DFT results

According to GGA-PBEsol, monoclinic Fe1 Ta4 Ti1 (space group C2/m) has a wavenumber of the lowest-lying optical phonon at the Brillouin zone centre (negative if imaginary) of 98.30 1/cm.

According to r2SCAN+D4, tetragonal Cs2 S4 U1 (space group I4/mmm) has a wavenumber of the lowest-lying optical phonon at the Brillouin zone centre (negative if imaginary) of 50.55 1/cm.

According to PET-OMat-S (machine-learned potential), TaCo2Ga (space group P4/mmm) has a wavenumber of the lowest-lying optical phonon at the Brillouin zone centre (negative if imaginary) of 108.6 1/cm.

According to r2SCAN+D3(BJ), triclinic C4H5BrN2O (space group P-1) has a wavenumber of the lowest-lying optical phonon at the Brillouin zone centre (negative if imaginary) of 33.44 1/cm.

At the vdW-DF2 level, monoclinic S1 Sb2 Se1 Te1 (space group C2/m) shows a wavenumber of the lowest-lying optical phonon at the Brillouin zone centre (negative if imaginary) of -47.36 1/cm.

At the GGA-PBEsol level, cubic Co2 Ga1 Ge1 (space group Fm-3m) shows a wavenumber of the lowest-lying optical phonon at the Brillouin zone centre (negative if imaginary) of 189.3 1/cm.

At the SevenNet-l3i5 (machine-learned potential) level, Cd2Zn2S3Te (space group R3m) shows a wavenumber of the lowest-lying optical phonon at the Brillouin zone centre (negative if imaginary) of 25.98 1/cm.

According to r2SCAN+rVV10, PbS2 (space group P21/c) has a wavenumber of the lowest-lying optical phonon at the Brillouin zone centre (negative if imaginary) of 20.62 1/cm.

At the rVV10 level, triclinic C26H10N4 (space group P-1) shows a wavenumber of the lowest-lying optical phonon at the Brillouin zone centre (negative if imaginary) of 48.83 1/cm.

According to PET-OMat-S (machine-learned potential), cubic Fe1 Mo3 (space group Pm-3n) has a wavenumber of the lowest-lying optical phonon at the Brillouin zone centre (negative if imaginary) of 126.0 1/cm.

According to SevenNet-l3i5 (machine-learned potential), rhombohedral Co4 Ga2 Ir1 Ni1 (space group R-3m) has a wavenumber of the lowest-lying optical phonon at the Brillouin zone centre (negative if imaginary) of 77.76 1/cm.

At the PET-OMat-S (machine-learned potential) level, orthorhombic As1 Fe1 Ir1 La1 P1 (space group C222) shows a wavenumber of the lowest-lying optical phonon at the Brillouin zone centre (negative if imaginary) of -37.29 1/cm.

According to GGA-PBEsol, tetragonal Au1 Ge1 Y1 Zn2 (space group I4mm) has a wavenumber of the lowest-lying optical phonon at the Brillouin zone centre (negative if imaginary) of 68.94 1/cm.

According to GGA-PBEsol, B2 CuZr (uniaxially strained by +3% along [111]) has a wavenumber of the lowest-lying optical phonon at the Brillouin zone centre (negative if imaginary) of 140.5 1/cm.

According to PET-OMAD-S (machine-learned potential), BAl4AsSb4 (space group Imm2) has a wavenumber of the lowest-lying optical phonon at the Brillouin zone centre (negative if imaginary) of 47.39 1/cm.

According to rVV10, ZrTeHI (space group R3m) has a wavenumber of the lowest-lying optical phonon at the Brillouin zone centre (negative if imaginary) of 86.84 1/cm.

According to optB88-vdW, CSe2 (space group P42/mnm) has a wavenumber of the lowest-lying optical phonon at the Brillouin zone centre (negative if imaginary) of 31.45 1/cm.

At the r2SCAN meta-GGA level, WZnGa2 (space group I-4m2) shows a wavenumber of the lowest-lying optical phonon at the Brillouin zone centre (negative if imaginary) of 78.34 1/cm.

According to rVV10, C6H17PN2O5 (space group P-1) (remark: doubtful: the cell isn't fully relaxed) has a wavenumber of the lowest-lying optical phonon at the Brillouin zone centre (negative if imaginary) of 44.63 1/cm.

At the r2SCAN meta-GGA level, monoclinic Na5 Np1 O6 (space group C2/m) ((100) plane strained biaxially by +2.25%, remaining dimensions unchanged) shows a wavenumber of the lowest-lying optical phonon at the Brillouin zone centre (negative if imaginary) of 48.32 1/cm, a mean electronic dielectric constant ε_∞ of 3.157 and a directionally averaged long-wavelength refractive index of 1.777.

At the HSE06 hybrid DFT level, tetragonal Au4 Cd3 La1 (space group P4/mmm) shows a wavenumber of the lowest-lying optical phonon at the Brillouin zone centre (negative if imaginary) of -37.01 1/cm.

At the HISS level, triclinic Sr2 Te3 (space group P-1) shows a wavenumber of the lowest-lying optical phonon at the Brillouin zone centre (negative if imaginary) of 48.46 1/cm.

At the PET-OMAD-S (machine-learned potential) level, tetragonal Ir2 Ta3 (space group P4/mmm) shows a wavenumber of the lowest-lying optical phonon at the Brillouin zone centre (negative if imaginary) of 34.02 1/cm.

At the PET-OMat-S (machine-learned potential) level, triclinic S8 V9 (space group P1) shows a wavenumber of the lowest-lying optical phonon at the Brillouin zone centre (negative if imaginary) of 123.0 1/cm.

According to PET-OMat-S (machine-learned potential), monoclinic B2 Ni3 Pd2 (space group C2/m) has a wavenumber of the lowest-lying optical phonon at the Brillouin zone centre (negative if imaginary) of 124.6 1/cm.

At the PET-OMat-S (machine-learned potential) level, hexagonal Ag3 Nb2 Ru1 (space group P6_3/mmc) shows a wavenumber of the lowest-lying optical phonon at the Brillouin zone centre (negative if imaginary) of -73.51 1/cm.

At the MACE-MPA-0 (machine-learned potential) level, monoclinic Ba1 O4 Sr1 (space group C2/m) shows a wavenumber of the lowest-lying optical phonon at the Brillouin zone centre (negative if imaginary) of 86.63 1/cm.

According to SevenNet-l3i5 (machine-learned potential), tetragonal Hg4 S1 Se1 Te2 (space group I-4) has a wavenumber of the lowest-lying optical phonon at the Brillouin zone centre (negative if imaginary) of 13.29 1/cm.

At the PET-MAD-S 1.6 (machine-learned potential) level, trigonal Hg2 Pb2 S1 Se3 (space group P3m1) shows a wavenumber of the lowest-lying optical phonon at the Brillouin zone centre (negative if imaginary) of -28.21 1/cm.

At the PET-OMat-S (machine-learned potential) level, orthorhombic Ag2 Ge1 Sn1 Te4 (space group Fmm2) shows a wavenumber of the lowest-lying optical phonon at the Brillouin zone centre (negative if imaginary) of 28.77 1/cm.

At the PET-MAD-S 1.6 (machine-learned potential) level, monoclinic Ag2 Au1 F6 Ga1 (space group C2/m) shows a wavenumber of the lowest-lying optical phonon at the Brillouin zone centre (negative if imaginary) of 46.91 1/cm.

At the PET-OMat-S (machine-learned potential) level, rhombohedral Co1 F6 In1 (space group R-3) shows a wavenumber of the lowest-lying optical phonon at the Brillouin zone centre (negative if imaginary) of -146.8 1/cm.